PBEsol+DMFT predicts that rhombohedral SnPdNi₃Ag (space group #160) has a calculated VBM–CBM gap of 0.00 eV. HSE06 gives monoclinic In₂La₂Tl₃RbO₈ (space group #12) a calculated VBM–CBM gap of 1.83 eV. PET-OMat-S (machine-learned potential) gives tetragonal InAu₂BSe₄ (space group #82) a mean atomic volume of 23.8 Å³/atom. r2SCAN+SOC gives Pb substituting for Hf in Hf6Zr2N (space group Fm-3m) (1 in 24) a density of states within about 0.4 eV of the Fermi energy of 0.994 states/eV per atom. HSE06 predicts that antimony replacing phosphorus (Sb_P) (site 2 of 3) in tetragonal Ga₄BP₅ (space group #119) (site fraction 1/25) has a calculated maximum gap around the Fermi energy of 1.326 eV and a calculated gap between the highest occupied and lowest unoccupied levels of 1.326 eV. PET-OMat-S (machine-learned potential) gives tetragonal Zn₂La₃Sr (space group #123) a lowest zone-centre optic mode frequency (negative when imaginary) of 47.89 cm-1. PBEsol gives the (110) surface of tetragonal Al₂Ag₂Sr (space group #129) (6.6 Å thick layer) a calculated VBM–CBM gap of 0.00 eV. optB88-vdW gives the (001) surface of monoclinic Ni₃Ir₈ (space group #12) (9.3 Å thick layer) a vacuum work function of 4.55 eV. PBEsol gives a (0001)-oriented film of Ag₃Mg (approximately 7 Å thick, with Cd on the outermost Ag sites) (remark: doubtful) a vacuum work function of 4.15 eV. SOGGA11-X predicts that orthorhombic Sn₂Sr₃O₇ (space group #63) has a calculated maximum gap around the Fermi energy of 6.187 eV and a calculated gap between the highest occupied and lowest unoccupied levels of 6.187 eV. HSE06 gives the (110) surface of monoclinic Y₄CTe₂ (space group #12) (10.9 Å thick layer) (remark: doubtful: it includes the strain energy of another functional's geometry) a surface energy σ of 1.03 J/m^2. HSE06 predicts that Bi substituting for Sn (next to 2 Ge and 2 Sn) in Sn2Ge3 (space group C2) (1 in 12) has a substitution energy of 0.90 eV.